SrCrHO2 [P4/mmm] was studied in HSE06 hybrid DFT, where its calculated band gap equals 2.69 eV.